Calculated properties

trigonal InSe3Y [No. 156], neutral In vacancy (V(In)), 35-atom cell by rVV10 (remark: doubtful) => net spin magnetic moment per cell 0.249 μ_B, largest atomic spin magnetic moment 0.043 μ_B
LaPd2Sn2 [C2/m], (010) surface, 6.8 Å film by r²SCAN+SOC => work function 3.96 eV
TaCoNi2 [I-4m2] by HSE (remark: doubtful: it includes the strain energy of another functional's geometry) => ΔHf -0.06 eV atom⁻¹
rhombohedral MoV6 [No. 148], (11-20) facet, 5.6 Å film by SCAN+rVV10 => DOS near EF (about ±0.2 eV) 1.488 states/eV per atom